HISS gives self-trapped holes (a peroxide at charge +2) in amorphous Ga-Zn oxide (Ga:Zn = 1:1) (Fermi energy at the CB minimum, relative to the defect-free film) (remark: a learned potential made the glass; not checked against measurements, and a related check on crystals missed) a spread (standard deviation) across sites of the defect formation energy for the Fermi level at the valence-band top, charge state +2 of 0.49 eV.